{"compound": "aqueous-phase HF attack cleaving the Sn–N linkage of the SnF₃-NHSn(OH)₃ cluster representing an oxidized tin nitride surface", "system": "3 further explicit waters, etchant at 1 mol/L, a path on which the metal first binds the new group", "method": "ωB97M-V/SMD//B3LYP-D4", "remark": "this method missed its lab check; rough, as its top isn't a saddle; the metal has fewer neighbors than in many solids, so may react far more easily than its film; the metal may hold too few waters; ωB97M-V's barriers on metals are below measured ones; forms with a further bridge, which can be much lower, were left out", "gas-phase electronic term ΔE‡_gas of the Gibbs energy of activation at 25 °C [kJ/mol]": 36.3, "continuum solvation contribution to the Gibbs energy of activation at 25 °C [kJ/mol]": 68.9, "vibrational zero-point term in the activation Gibbs energy at T = 25 °C [kJ/mol]": -5.5, "thermal enthalpy contribution to the Gibbs free energy of activation at 25 °C [kJ/mol]": 2.3, "−TΔ‡S (25 °C) [kJ/mol]": -5.9}
{"compound": "monoclinic Ga₂O₃", "system": "K at the Ga position, charge -1, spin 1/2, on the Ga site with 6 O at a mean 2.00 Å, about C1 symmetry, nucleus: Ga with 6 O at 1.93 to 2.08 Å, 3.26 Å from the atom with the most spin", "method": "DD-PBE0 on HSE06 geometries", "remark": "this charge is never the stable one; the isotropic part lacks core polarization", "gallium-69 contact hyperfine constant [MHz]": -11.6, "⁶⁹Ga anisotropic hyperfine parameter b (A∥ = a + 2b) [MHz]": 0.39}
{"compound": "In-Ga-Zn oxide (amorphous, 1:4:1 metal atomic ratio)", "system": "O atom (bonded to 2 In, 1 Ga and 1 Zn; 2.73 Å from the defect) at interstitial H (charge +1; as a hydroxyl; nearest metals Ga at 2.4 Å, Zn at 2.5 Å, In at 2.6 Å, In at 2.8 Å and Zn at 3.4 Å)", "method": "DFT-r2SCAN", "remark": "not checked against measurements; a learned potential made the glass; without the cell's charged background, about 0.2 eV higher per unit of positive charge; with the core hole its sign may differ", "ΔEB(O 1s, initial state) with respect to the pristine-film O average [eV]": 0.15, "initial-state contribution to the O 1s binding energy shift, referenced to the same atom with no defect present [eV]": 0.17}
{"compound": "LaF₃ (0001)", "system": "ligand transfer F* + SiBr(CH3)3 → Br* + SiF(CH3)3, which hands Br to a top La atom (originally bonded to 9 F), 1.33 nm² cell", "method": "ωB97M-V//r2SCAN+rVV10", "remark": "not checked against measurements", "adsorption energy E_ads prior to reaction, with negative values for exothermic adsorption [eV]": -0.66, "energy of reaction between the separated reactants and the separated products [eV]": -0.70, "reaction energy before product desorption, relative to the separated reactants [eV]": -0.39}
{"compound": "single W adatom on Ta(110) with 0.25 ML Pt substituted into the top layer", "method": "r2SCAN+rVV10", "remark": "the added element's arrangement is assumed", "shortest distance to an Pt atom at the most stable adsorption site [Å]": 2.49, "height above the topmost atom of the clean surface at the most stable adsorption site [Å]": 1.35, "net Bader charge at the lowest-energy adsorption site [e]": -0.36, "magnitude of the adatom's Hirshfeld magnetic moment (spin only) at the lowest-energy site [Bohr magnetons]": 0.00}
{"compound": "one Al atom on an otherwise adsorbate-free monoclinic HfO₂(1̄11) slab", "method": "rev-vdW-DF2", "remark": "the same calculation in r2SCAN+rVV10 missed its lab check on metal adatoms", "Ead, free-atom reference (negative for exothermic adsorption) [eV]": -2.214}
{"compound": "indium gallium oxide (amorphous, 1 In per 5 Ga)", "system": "Ga atom (bonded to 4 O at 1.84 to 1.89 Å) (the 2nd highest in coupling of 3 such), defect-free, quenched sample 3", "method": "HSE06 on r2SCAN geometries", "remark": "such values missed their lab check; a learned potential made the glass", "⁷¹Ga quadrupolar coupling constant C_Q [MHz]": 10.9}
{"compound": "SnF₄ (001)", "system": "reaction Sn* + 4 F* + 3 H(Me2amd)(g) → Sn vacancy + SnF(Me2amd)3(g) + 3 HF(g) (Me2amd = N,N'-dimethylacetamidinate) at a top Sn atom (originally bonded to 6 F), 1.65 nm² cell", "method": "HSE06-D3(BJ)//r2SCAN+rVV10", "remark": "r2SCAN+rVV10 missed its lab check on which materials etch", "overall reaction energy, normalized per atom removed [eV]": 3.87}